First-principles data

## Zr(SeO3)2 [P21/c], (001) surface, ending in Se (out of SeO) over O, O (out of SeO), O, Zr, O, SeO, O, O, SeO and O
DFT (r2SCAN) results
average surface stress (fxx + fyy)/2 (positive in tension): 0.0 N/m

## bixbyite yttrium oxide, Pt diffusing interstitially, q = +2
DFT (r2SCAN) results
3D migration barrier: 1.35 eV

## Cd2Si2AsP3 [C2], Si vacancy, in the growth that favours it most
r2SCAN with HSE06 band edges results
remark: further charges may be stable
E_f(q = +3, EF = E_VBM): 1.54 eV
E_f(q = +2, EF = E_VBM): 1.14 eV
E_f(q = +1, EF = E_VBM): 1.65 eV
E_f(q = 0, EF = E_VBM): 2.30 eV
E_f(q = -1, EF = E_VBM): 3.89 eV
E_f(q = -2, EF = E_VBM): 5.29 eV

## Cu3AsS4 [I-42m], As-site Mo
r2SCAN with HSE06 band edges results
(0/-) defect level above the top of the valence band: 0.03 eV
(0/-) defect level below the bottom of the conduction band: 0.70 eV

## magnesium zinc nitride (MgZn2N2) [P-3m1], Mg-site Li, in equilibrium with the phases into which the crystal would decompose
r2SCAN with HSE06 band edges results
E_f(q = 0, EF = E_VBM): 1.19 eV
E_f(q = -1, EF = E_VBM): 1.21 eV

## yttrium tantalate(11-1) surface [P21/c], terminated by O over O and O, from the bulk band edges
DFT (r2SCAN) results
EA: 3.77 eV

## AgVO3·H2O [Pnma], H self-interstitial
r2SCAN+rVV10 with HSE06 band edges results
(+/0) defect level above the top of the valence band: 2.11 eV
(+/0) defect level below the bottom of the conduction band: 1.23 eV

## Sc2ZrZnN [P4/mmm], (001) surface, ending in Sc2N over ZrZn
DFT (r2SCAN) results
E_vac − EF: 3.31 eV

## monoclinic zirconia, complex of a Zr-site vacancy and Zr-site Ta
DFT (r2SCAN) results
remark: the host may rearrange around Ta_Zr–v_Zr(0)
metastable (0/-) defect level above the top of the valence band: 1.07 eV

## hafnium titanium sulfide (Hf2TiS6) [C2/m], S self-interstitial, in the growth that favours it most
r2SCAN+rVV10 with HSE06 band edges results
defect formation energy E^f for a mid-gap Fermi level: 0.53 eV

## indium phosphide, P self-interstitial, in the growth that favours it most
r2SCAN+rVV10 with HSE06 band edges results
defect formation energy E^f for a mid-gap Fermi level: 2.99 eV

## Zr8C3N2 [C2/m]
DFT (r2SCAN) results
ΔHf: -1.14 eV per atom

## CuIn0.875Al0.125S2 [I-42d], randomly mixed alloy
DFT (r2SCAN) results
mixing energy: 4.0 meV/atom
symmetric Margules parameter W: 0.146 eV per shared site
density ρ: 4.61 g/cc
excess volume over the linear Vegard interpolation between end members: 0.0 %

## calcium bismuth oxide (CaBi2O4) [C2/c], O-site N, site 8f at 0.22 0.18 0.16
r2SCAN with HSE06 band edges results
unpaired-spin count for q = +1: 0.00
unpaired-spin count for q = 0: 1
unpaired-spin count for q = -1: 0.00

## CuBSe2 [C2/m], (110) surface, ending in half a plane of Cu over B
DFT (r2SCAN) results
γ_surf: 0.33 J/m²

## GeAs2O4 [P21/c], O self-interstitial, in the growth that favours it most
r2SCAN with HSE06 band edges results
remark: further charges may be stable
defect formation energy E^f for a mid-gap Fermi level: 1.10 eV

## Rb2UO2Cl4·2H2O [P-1], (1-10) surface, ending in O over H
DFT (r2SCAN) results
γ_surf: 0.15 J/m²

## lithium lanthanum nickel oxide (LiLa4NiO8) [Cmmm], (110) face, terminated by half a layer of Li over La, from the bulk band edges
hybrid DFT (HSE06) results
ionization potential: 4.46 eV

## CdMgTeSe(10-14) surface [R3m], terminated by Cd over Te, from the bulk band edges
hybrid DFT (HSE06) results
ionization potential: 5.26 eV

## wurtzite GaSb [P63mc], (10-10) surface, ending in GaSb over GaSb
r2SCAN+rVV10 results
average surface stress (fxx + fyy)/2 (positive in tension): 0.4 N/m

## strontium silver indium germanide (SrAg2InGe) [Imm2], (011) face, terminated by Sr over In
DFT (r2SCAN) results
E_vac − EF: 2.33 eV

## yttrium molybdenum oxide (Y2Mo4O15) [P21/c], Y-site Mg, in the growth that favours it most
r2SCAN with HSE06 band edges results
E_f(q = +1, EF = E_VBM): 1.78 eV
E_f(q = 0, EF = E_VBM): 2.54 eV
E_f(q = -1, EF = E_VBM): 3.93 eV

## NbLa3O4Se2F2 [Pnma], F-site vacancy, site 4c at 0.06 0.25 0.83
r2SCAN with HSE06 band edges results
remark: further charges may be stable; By its imaginary polar vibration the perfect crystal would distort at 0 K, and these numbers are for the undistorted form
(+/0) defect level above the top of the valence band: 2.14 eV
(+/0) defect level below the bottom of the conduction band: 0.52 eV

## Na4GeO4 [P-1], Mg on Na's site, site 2i at 0.26 0.24 0.01
r2SCAN with HSE06 band edges results
(+/0) defect level above the top of the valence band: 4.51 eV
(+/0) defect level below the bottom of the conduction band: 0.15 eV

## pyrite-type platinum diarsenide, As-site vacancy, in the growth that favours it most
r2SCAN with HSE06 band edges results
remark: further charges may be stable
E_f(q = +3, EF = E_VBM): 3.30 eV
E_f(q = 0, EF = E_VBM): 2.48 eV
E_f(q = -1, EF = E_VBM): 2.94 eV

## sodium dichromate(001) surface [P-1], terminated by Na over Na and 3 O, from the bulk band edges
hybrid DFT (HSE06) results
EA: 3.75 eV

## Ag4MnSb2S6 [P21/c], (001) surface, ending in S over Sb, from the bulk band edges
DFT (r2SCAN) results
ionization potential: 5.41 eV

## intermetallic Zr2Pd2GaBi(110) surface [I-42d], terminated by Zr2Pd2GaBi over Zr2Pd2GaBi, from the bulk band edges
hybrid DFT (HSE06) results
EA: 3.59 eV

## olivine-type calcium thiosilicate, S-site vacancy, site 8d at 0.17 0.54 0.27
r2SCAN with HSE06 band edges results
remark: further charges may be stable
unpaired-spin count for q = +2: 0.00
unpaired-spin count for q = +1: 1
unpaired-spin count for q = 0: 0.00

## intermetallic Sc3IrGa2(101) surface [P4/mmm], terminated by ScGa over ScIr
DFT (r2SCAN) results
γ_surf: 1.54 J/m²

## zinc oxide, complex of an O-site vacancy and Zn-site Cu
DFT (r2SCAN) results
E(d = 3.23 Å) − E(nearest pair) for q = +1 (lowest found): 0.69 eV
E(d = 3.79 Å) − E(nearest pair) for q = +1 (lowest found): 0.92 eV
E(d = 4.57 Å) − E(nearest pair) for q = +1 (lowest found): 0.92 eV

## YF3, Y migration by the vacancy mechanism, orthorhombic, charge -3
DFT (r2SCAN) results
remark: In 64 sites r2SCAN's value is 2.99 eV, so it may not be converged with the cell's size; not checked against measurements
migration barrier for a second-nearest-neighbor hop of 3.85 Å: 2.79 eV